Computed values

Q: What does HSE06 hybrid DFT give for Ga on Al's site next to a vacancy of N in wurtzite AlN (space group P63mc) (charge -2, spin 1/2, about Cs symmetry, nucleus: Al with 4 N at 1.86 to 1.90 Å, 5.25 Å from the atom with the most spin, mean of 2 alike) (remark: the isotropic part lacks core polarization)?
A: The smallest-magnitude principal component of A(²⁷Al) is 24.7 MHz, the intermediate-magnitude principal component of A(²⁷Al) is 24.9 MHz and the aluminum-27 A-tensor principal value with the largest magnitude is 29.6 MHz.

Q: What does DD-r2SCAN + one-dimensional multiphonon theory with HSE06 coupling give for an In-site vacancy next to a Sn-for-In substitution (VIn–SnIn) in bixbyite indium oxide (on the In site with 6 O neighbours at a mean 2.18 Å and the In site with 6 O neighbours at a mean 2.19 Å, net spin 2 μB at charge +2 and 1 μB at charge +1) (remark: the host also self-traps holes; from an extrapolated curve; the repulsion is overstated; such values missed their lab check badly, and real capture can be far faster)?
A: The direct nonradiative multiphonon hole capture cross section at room temperature, initial charge state +1 is 4e-20 cm².